Calculated properties

When a nonpolar o-phase (Pbcn) HfO2 (011) film with 12 layers of metal ions and vacuum on both sides (hkl relative to a 4.9 Å × 5.7 Å × 5.2 Å cell, unpassivated) is calculated with r2SCAN+rVV10 (remark: the same calculation in HSE06 missed its lab check; the k-mesh can miss a band edge), the ionization energy (IE) from the bulk VBM to the mean vacuum level of the two faces is 8.02 eV.

We ran r2SCAN+rVV10 on a free-standing (110) slab of tetragonal (P42/nmc) ZrO2 with 6 cation layers (Miller indices refer to a 3.6 × 3.6 × 5.2 Å cell, 2 O per 26 Å² cell on each surface replaced by 2 F each) (remark: the same calculation in HSE06 missed its lab check; it may have no barrier to the lower form; only metastable; the k-mesh can miss a band edge) and found that its bulk-based ionization potential (IP) of the surface with higher E_vac is 8.30 eV and its ionization energy (IE) from the bulk VBM to the lower of the two faces' vacuum levels is 8.18 eV.

We ran HSE06 on r2SCAN+rVV10 geometries on a free-standing Hf0.5Zr0.5O2 slab (parent phase: polar orthorhombic Pca21, orientation: (011), cation layers: 8) (polar axis c, Hf and Zr in alternate planes, with 1 × (O replaced by NH) on each face per 37 Å² cell, faces named by its polarization as cut) (remark: not checked against measurements; the film left that phase as it relaxed, and what it became depends on the search; sensitive to the arrangement of H; the k-mesh can miss a band edge) and found that its IP of the P+ surface is 5.99 eV, its IP on the negative side of the polarization is 6.01 eV, its electron affinity (positive polarization face) is 1.28 eV, its depth of the conduction band minimum below the vacuum level of the negative polar face is 1.31 eV and its calculated band gap (counting any surface states) is 4.71 eV.